At the MACE-MPA-0 (machine-learned potential) level, YScGa2O6 [R3, No. 146] shows an energy of formation of -2.76 eV per atom.